{"compound": "low-cristobalite SiO2 (101) facet terminated by single silanols at 4.9/nm²", "system": "V atom (in C3H8O3V; bonded to 3 O, and to O of the surface) of the adsorbed product of the step O-VO(OiPr)2* + H2O → O-VO(OH)(OiPr)* + iPrOH (earlier: VO(OiPr)3 binds at O-H and loses OiPr as iPrOH), 0.61 nm⁻² coverage", "method": "r2SCAN ΔSCF on r2SCAN+rVV10 geometries", "remark": "its lab check passed, but had no case like this; its calibration, in a metal, may not carry over; the product may have lower forms; less sure, as electrons probably drifted into a level that the hole pulls down; less sure for a transition metal in a compound", "V 2p3/2 core-level binding energy (CLBE, from the surface's pre-adsorption vacuum level, aligned to one measured peak) [eV]": 523.18}